Simulation summary

GW (G0W0 from r2SCAN) predicts that Na2O2Zn [Ibam] has a theoretical energy gap of 3.48 eV.
r2SCAN predicts that Y3Pd2Ga [P4/mmm] has a D(E) averaged from about 0.2 eV below to about 0.2 eV above EF of 0.521 states/eV per atom, a Drude plasma energy ħω_p averaged over directions of 4.772 eV, an intraband plasma frequency ωp (E ∥ ab) of 5.029 eV, an ωp ∥ c of 4.212 eV, a ρ0λ averaged over transport directions of 13.44 10⁻¹⁶ Ω m² and a basal-plane ρλ of 11.89 10⁻¹⁶ Ω m².
HSE06 predicts that Cd4SSe4Zn [Imm2] has a theoretical lowest direct bandgap of 1.673 eV.
N12 predicts that Hf5In [P4/mmm] has an E_f of -0.02 eV per atom.
rev-vdW-DF2 gives Ba2SrTe3 [P-3m1] an E_f of -1.82 eV per atom.
HSE06 gives Pt3Si2Sr [P6/mmm] (on the lattice of SrPt3Ga2) a softest optical mode frequency at q = 0 (negative if unstable) of -91.59 cm^-1.
rVV10 predicts that ordered BaI0.5Cl1.5 [Cm] has a softest optical mode frequency at q = 0 (negative if unstable) of 23.97 cm^-1.
r2SCAN predicts that HfV3P2 [I4mm] has a volume per atom of 14.0 Å3/atom.
MS0 gives F4KTl3 [Pm] a directionally averaged hole effective mass (harmonic mean) of 1.032 mₑ.
LDA predicts that CsScTe2 [P6_3/mmc] has a volume per atom of 33.0 Å3/atom.
rev-vdW-DF2 predicts that Al4TaZr [F-43m] has a D(E) averaged from about 0.2 eV below to about 0.2 eV above EF of 0.443 states/eV per atom.
GW (G0W0 from r2SCAN) predicts that Sr2CN2BrI [Cm] has a theoretical lowest direct bandgap of 6.385 eV.